| formula | space group | system | method | calculated Eg,surf [eV] |
|---|---|---|---|---|
| C7H6CuMo2N4O7 | P-1 | (102) surface, ending in O over O and OH | r²SCAN+rVV10 | 1.65 |